Calculated properties

DFT-r2SCAN predicts that an O atom (bonded to 1 In and 2 Ga; 3.41 Å from the defect) at an O vacancy (charge 0; the missing O was bonded to 2 In, 1 Ga and 1 Zn; nearest metals In at 1.4 Å, Ga at 1.6 Å, In at 2.5 Å, Zn at 2.6 Å and Ga at 3.7 Å) in amorphous In-Ga-Zn oxide (In:Ga:Zn = 1:3:2) (remark: such values missed their lab check; a learned potential made the glass) has a quadrupole coupling C_Q of ¹⁷O of 5.10 MHz and a field-gradient asymmetry η of 0.69.